Relaxed structures from a DFT study of the reaction O-TaCl4* + H2O → O-TaCl3(OH)* + HCl (co-reactant's ligand exchange; following O-H* + TaCl5 → O-TaCl4* + HCl; the grafted Ta is bonded to one O and two OH of the surface) on hydroxylated α-Al2O3(0001), with 15.3 bridging OH per nm²

They can include metastable forms, forms that only their symmetry keeps from distorting, and reference structures, such as a clean host or a free molecule. Many lattices were held, and may come from another functional. Learned potentials proposed many of the starting structures, and made any amorphous part.

A slab (49 Al, 3 Cl, 21 H, 85 O and 1 Ta atoms), relaxed in r2SCAN+rVV10 with the first 35 atoms held:
159
Lattice="12.5758 0 0 -6.2879 10.891 0 0 0 25" pbc="T T F"
Al 0.001 0 6
Al 8.085 1.556 6
Al 3.594 3.112 6
Al -0.897 4.668 6
Al 7.187 6.224 6
Al 2.696 7.78 6
Al -1.796 9.335 6
O 11.002 0.59 6.137
O 1.299 1.069 6.137
O 3.871 1.453 6.137
O 6.511 2.146 6.137
O 9.383 2.625 6.137
O -0.621 3.009 6.137
O 2.019 3.702 6.137
O 4.892 4.181 6.137
O 7.464 4.565 6.137
O -2.472 5.258 6.137
O 0.401 5.737 6.137
O 2.972 6.121 6.137
O 5.612 6.814 6.137
O -4.091 7.293 6.137
O -1.519 7.677 6.137
O 1.121 8.369 6.137
O 3.994 8.848 6.137
O 6.565 9.233 6.137
O -3.37 9.925 6.137
O -0.498 10.404 6.137
O 2.074 10.789 6.137
Al 5.391 1.038 7.002
Al 0.899 2.594 7.002
Al 8.984 4.149 7.002
Al 4.492 5.705 7.002
Al 0.001 7.261 7.002
Al -4.491 8.817 7.002
Al 3.594 10.373 7.002
Al 2.695 0.516 7.279
Al 10.779 2.073 7.28
Al 6.291 3.63 7.28
Al 1.797 5.187 7.273
Al -2.696 6.744 7.278
Al 5.393 8.299 7.279
Al 0.899 9.858 7.278
O 4.277 0.07 8.279
O 6.788 0.562 8.279
O 9.598 0.932 8.277
O -0.215 1.62 8.279
O 2.296 2.114 8.273
O 5.11 2.491 8.279
O 7.871 3.178 8.283
O 10.382 3.668 8.278
O 0.615 4.043 8.275
O 3.379 4.732 8.277
O 5.89 5.222 8.279
O 8.702 5.596 8.28
O -1.118 6.293 8.273
O 1.397 6.786 8.274
O 4.209 7.153 8.272
O 6.975 7.842 8.277
O -3.092 8.338 8.275
O -0.285 8.714 8.28
O 2.475 9.404 8.278
O 4.991 9.892 8.274
O -4.773 10.264 8.274
Al 3.599 3.105 9.137
Al -0.905 4.667 9.139
Al 2.698 7.786 9.14
Al 8.089 1.557 9.159
Al 7.194 6.221 9.155
Al -1.803 9.341 9.153
Al 6.291 10.882 9.153
Al 5.394 1.039 9.615
Al 0.891 2.571 9.601
Al 8.979 4.149 9.621
Al 4.506 5.707 9.598
Al -0.018 7.282 9.595
Al -4.489 8.811 9.612
Al 3.595 10.377 9.611
O 2.202 3.595 10.446
O 0.199 5.635 10.426
O 2.967 6.342 10.433
O 5.805 6.701 10.449
O 3.806 8.734 10.448
O 8.363 0.127 10.461
O 11.19 0.474 10.461
O 1.117 0.949 10.452
O 3.864 1.679 10.455
O 6.692 2.04 10.476
O 9.206 2.521 10.473
O -0.605 3.232 10.47
O 4.683 4.085 10.485
O 7.457 4.786 10.47
O -2.279 5.144 10.473
O 8.307 7.179 10.466
O -1.524 7.901 10.466
O 1.301 8.248 10.477
O 6.565 9.447 10.458
O -3.18 9.811 10.461
O -0.676 10.297 10.463
Al 1.776 5.203 11.221
Al 2.695 0.504 11.401
Al 10.792 2.061 11.416
Al 6.285 3.631 11.423
Al -2.693 6.736 11.409
Al 5.396 8.287 11.396
Al 0.912 9.866 11.393
Al 8.072 1.588 11.731
Al 3.566 3.112 11.697
Al -0.899 4.652 11.709
Al 7.161 6.24 11.721
Al 2.701 7.807 11.713
Al -1.799 9.346 11.718
Al 6.268 10.887 11.719
O -1.268 6.205 12.548
O 4.221 7.294 12.505
O 6.943 0.45 12.606
O 9.605 1.106 12.578
O -0.418 1.506 12.613
O 2.409 2.016 12.553
O 5.079 2.687 12.582
O 7.654 3.102 12.631
O -1.983 3.538 12.627
O 0.7 4.344 12.606
O 3.108 4.707 12.634
O 6.009 5.126 12.594
O 8.696 5.767 12.584
O 1.561 6.631 12.612
H 0.657 7.016 12.616
O 6.765 7.761 12.616
O -2.94 8.223 12.594
H 7.506 8.391 12.643
O -0.253 8.882 12.588
O 2.274 9.312 12.613
O 5.121 9.763 12.58
O -4.767 10.431 12.572
O -2.219 10.866 12.615
H 4.805 0.609 12.67
H 0.351 2.09 12.706
H 8.395 3.731 12.679
H 3.875 5.324 12.7
H 3.038 9.916 12.67
H 7.324 0.202 13.453
H 9.786 1.366 13.484
H 2.654 1.882 13.478
H 5.164 2.888 13.518
H -1.594 3.322 13.489
H 6.29 4.894 13.484
H 8.787 6.019 13.504
H -1.214 6.26 13.509
H 4.299 7.353 13.466
H -2.689 8.076 13.508
H -0.144 9.25 13.468
H 5.414 9.494 13.455
H -4.624 10.701 13.481
Ta 1.544 4.954 14.197
O 0.331 6.278 14.927
H 0.773 7.13 15.036
Cl 3.19 6.483 15.22
Cl 2.995 3.335 15.273
Cl -0.1 3.559 15.279

A slab (49 Al, 3 Cl, 21 H, 85 O and 1 Ta atoms), relaxed in r2SCAN+rVV10 with the first 35 atoms held:
159
Lattice="12.5758 0 0 -6.2879 10.891 0 0 0 25" pbc="T T F"
Al 0.001 0 6
Al 8.085 1.556 6
Al 3.594 3.112 6
Al -0.897 4.668 6
Al 7.187 6.224 6
Al 2.696 7.78 6
Al -1.796 9.335 6
O 11.002 0.59 6.137
O 1.299 1.069 6.137
O 3.871 1.453 6.137
O 6.511 2.146 6.137
O 9.383 2.625 6.137
O -0.621 3.009 6.137
O 2.019 3.702 6.137
O 4.892 4.181 6.137
O 7.464 4.565 6.137
O -2.472 5.258 6.137
O 0.401 5.737 6.137
O 2.972 6.121 6.137
O 5.612 6.814 6.137
O -4.091 7.293 6.137
O -1.519 7.677 6.137
O 1.121 8.369 6.137
O 3.994 8.848 6.137
O 6.565 9.233 6.137
O -3.37 9.925 6.137
O -0.498 10.404 6.137
O 2.074 10.788 6.137
Al 5.39 1.038 7.002
Al 0.899 2.594 7.002
Al 8.984 4.149 7.002
Al 4.492 5.705 7.002
Al 0.001 7.261 7.002
Al -4.49 8.817 7.002
Al 3.594 10.373 7.002
Al 2.695 0.516 7.279
Al 10.779 2.073 7.28
Al 6.292 3.63 7.279
Al 1.796 5.187 7.273
Al -2.696 6.743 7.279
Al 5.393 8.299 7.279
Al 0.898 9.858 7.278
O 4.278 0.07 8.28
O 6.788 0.562 8.28
O 9.599 0.933 8.278
O -0.215 1.621 8.28
O 2.296 2.115 8.274
O 5.11 2.491 8.279
O 7.871 3.177 8.283
O 10.382 3.667 8.279
O 0.613 4.043 8.277
O 3.377 4.733 8.278
O 5.888 5.223 8.279
O 8.702 5.596 8.28
O -1.117 6.292 8.274
O 1.397 6.785 8.274
O 4.209 7.154 8.271
O 6.974 7.843 8.277
O -3.092 8.338 8.274
O -0.284 8.714 8.279
O 2.476 9.405 8.277
O 4.992 9.894 8.274
O -4.773 10.265 8.273
Al 3.6 3.105 9.137
Al -0.907 4.667 9.142
Al 2.697 7.788 9.137
Al 8.088 1.557 9.16
Al 7.193 6.222 9.155
Al -1.802 9.339 9.155
Al -6.283 10.883 9.154
Al 5.393 1.037 9.616
Al 0.89 2.573 9.602
Al 8.978 4.148 9.622
Al 4.506 5.708 9.596
Al -0.018 7.281 9.596
Al -4.487 8.812 9.611
Al 3.597 10.38 9.611
O 2.198 3.6 10.447
O 0.2 5.634 10.428
O 2.969 6.347 10.435
O 5.804 6.703 10.45
O 3.813 8.737 10.445
O 8.364 0.127 10.46
O 11.191 0.476 10.465
O 1.117 0.95 10.452
O 3.864 1.681 10.455
O 6.69 2.039 10.477
O 9.205 2.521 10.476
O -0.603 3.232 10.48
O 4.68 4.087 10.485
O 7.452 4.785 10.467
O -2.279 5.14 10.47
O 8.303 7.179 10.464
O -1.527 7.903 10.459
O 1.308 8.248 10.471
O 6.568 9.45 10.457
O -3.179 9.811 10.461
O -0.675 10.293 10.466
Al 1.775 5.209 11.218
Al 2.7 0.504 11.399
Al 10.792 2.059 11.421
Al 6.281 3.63 11.422
Al -2.697 6.735 11.403
Al 5.403 8.291 11.393
Al 0.915 9.864 11.391
Al 8.069 1.585 11.733
Al 3.559 3.119 11.699
Al -0.907 4.655 11.718
Al 7.156 6.239 11.722
Al 2.717 7.816 11.706
Al -1.795 9.343 11.723
Al 6.272 10.889 11.722
O 2.402 2.016 12.541
O -1.326 6.179 12.545
O 4.229 7.297 12.51
O 6.935 0.444 12.6
O 9.604 1.1 12.58
O -0.412 1.509 12.624
O 5.07 2.693 12.585
O 7.649 3.1 12.633
O -1.986 3.529 12.631
O 0.693 4.357 12.635
O 3.097 4.73 12.627
O 6.003 5.125 12.593
O 8.685 5.757 12.569
O 1.563 6.654 12.614
H 0.703 7.13 12.636
O 6.767 7.763 12.615
O -2.944 8.224 12.592
H 7.514 8.386 12.64
O -0.241 8.848 12.571
O 2.279 9.316 12.605
O 5.126 9.765 12.582
O -4.762 10.429 12.568
O -2.215 10.863 12.616
H 4.812 0.602 12.674
H 0.364 2.088 12.691
H 8.387 3.733 12.674
H 3.867 5.344 12.684
H 3.033 9.929 12.669
H -1.001 6.433 13.42
H 7.285 0.191 13.459
H 9.777 1.356 13.487
H 2.629 1.894 13.472
H 5.159 2.896 13.519
H -1.611 3.318 13.498
H 6.291 4.892 13.48
H 8.828 5.973 13.491
H 4.308 7.379 13.467
H -2.698 8.052 13.503
H -0.086 9.102 13.484
H 5.424 9.494 13.454
H -4.605 10.686 13.478
Ta 1.527 5.042 14.194
O 0.236 6.416 14.753
Cl 2.904 3.331 15.227
Cl 3.167 6.485 15.244
Cl -0.118 3.75 15.458
H -0.253 6.143 15.538

A slab (49 Al, 3 Cl, 21 H, 85 O and 1 Ta atoms), relaxed in r2SCAN+rVV10 with the first 35 atoms held:
159
Lattice="12.5758 0 0 -6.2879 10.891 0 0 0 25" pbc="T T F"
Al 0.001 0 6
Al 8.085 1.556 6
Al 3.594 3.112 6
Al -0.897 4.668 6
Al 7.187 6.224 6
Al 2.696 7.78 6
Al -1.796 9.335 6
O 11.002 0.59 6.137
O 1.299 1.069 6.137
O 3.871 1.453 6.137
O 6.511 2.146 6.137
O 9.383 2.625 6.137
O -0.621 3.009 6.137
O 2.019 3.702 6.137
O 4.892 4.181 6.137
O 7.464 4.565 6.137
O -2.472 5.258 6.137
O 0.401 5.737 6.137
O 2.972 6.121 6.137
O 5.612 6.814 6.137
O -4.091 7.293 6.137
O -1.519 7.677 6.137
O 1.121 8.369 6.137
O 3.994 8.848 6.137
O 6.565 9.233 6.137
O -3.37 9.925 6.137
O -0.498 10.404 6.137
O 2.074 10.789 6.137
Al 5.391 1.038 7.002
Al 0.899 2.594 7.002
Al 8.984 4.149 7.002
Al 4.492 5.705 7.002
Al 0.001 7.261 7.002
Al -4.491 8.817 7.002
Al 3.594 10.373 7.002
Al 2.695 0.516 7.278
Al 10.779 2.073 7.28
Al 6.291 3.63 7.279
Al 1.796 5.187 7.273
Al -2.696 6.744 7.278
Al 5.392 8.299 7.279
Al 0.899 9.857 7.279
O 4.278 0.069 8.278
O 6.789 0.562 8.279
O 9.6 0.933 8.279
O -0.215 1.622 8.281
O 2.296 2.116 8.275
O 5.111 2.492 8.277
O 7.872 3.177 8.283
O 10.383 3.666 8.278
O 0.613 4.043 8.278
O 3.377 4.733 8.278
O 5.888 5.223 8.279
O 8.701 5.596 8.279
O -1.117 6.292 8.272
O 1.398 6.784 8.275
O 4.208 7.154 8.273
O 6.973 7.843 8.277
O -3.094 8.338 8.272
O -0.284 8.713 8.277
O 2.477 9.405 8.277
O 4.991 9.895 8.276
O -4.774 10.265 8.273
Al 3.601 3.106 9.134
Al -0.907 4.668 9.14
Al 2.697 7.787 9.142
Al 8.089 1.556 9.16
Al 7.192 6.221 9.154
Al -1.802 9.338 9.153
Al -6.284 10.883 9.154
Al 5.395 1.036 9.614
Al 0.892 2.575 9.601
Al 8.978 4.147 9.619
Al 4.504 5.709 9.598
Al -0.016 7.283 9.597
Al -4.489 8.812 9.61
Al 3.596 10.379 9.612
O 3.864 1.68 10.447
O 0.201 5.634 10.428
O 2.97 6.344 10.44
O 3.812 8.737 10.449
O 8.365 0.129 10.462
O 11.191 0.477 10.47
O 1.115 0.95 10.452
O 6.693 2.041 10.474
O 9.208 2.523 10.479
O -0.6 3.231 10.483
O 2.198 3.602 10.452
O 4.681 4.085 10.483
O 7.454 4.785 10.468
O -2.28 5.135 10.466
O 5.804 6.702 10.45
O 8.303 7.18 10.463
O -1.53 7.902 10.451
O 1.31 8.249 10.47
O 6.566 9.45 10.458
O -3.18 9.81 10.457
O -0.676 10.294 10.462
Al 1.775 5.211 11.233
Al 2.7 0.501 11.389
Al 10.794 2.062 11.42
Al 6.282 3.629 11.42
Al -2.697 6.735 11.393
Al 5.4 8.29 11.395
Al 0.913 9.867 11.397
Al 8.071 1.587 11.733
Al 3.562 3.111 11.691
Al -0.895 4.656 11.713
Al 7.157 6.238 11.721
Al 2.709 7.816 11.715
Al -1.795 9.342 11.722
Al 6.273 10.889 11.724
O 2.4 2.01 12.533
O -1.294 6.204 12.512
O 4.226 7.301 12.513
O 6.934 0.453 12.596
O 9.609 1.11 12.581
O -0.4 1.517 12.631
O 5.074 2.686 12.575
O 7.652 3.102 12.632
O -1.97 3.54 12.647
O 0.698 4.372 12.645
O 3.109 4.707 12.642
O 6.003 5.124 12.592
O 8.69 5.761 12.577
O 1.569 6.649 12.622
H 0.68 7.068 12.628
O 6.768 7.761 12.615
O -2.938 8.22 12.596
H 7.515 8.385 12.638
O -0.241 8.866 12.553
O 2.279 9.321 12.608
O 5.129 9.767 12.587
O -4.759 10.423 12.562
O -2.22 10.866 12.611
H 4.813 0.597 12.668
H 0.388 2.087 12.659
H 8.384 3.741 12.679
H 3.886 5.313 12.705
H 3.035 9.931 12.672
H 7.254 0.19 13.463
H 9.761 1.367 13.492
H 2.663 1.872 13.454
H 5.156 2.873 13.514
H -1.565 3.296 13.489
H 6.286 4.889 13.48
H 8.794 6.022 13.494
H -1.222 6.334 13.466
H 4.312 7.368 13.47
H -2.673 8.062 13.505
H -0.079 9.014 13.488
H 5.43 9.485 13.455
H -4.58 10.663 13.473
Ta 1.577 4.991 14.22
Cl 0.077 6.7 15.133
Cl 3.025 3.223 15.202
O 0.338 3.961 15.264
Cl 3.262 6.378 15.258
H 0.665 3.116 15.593
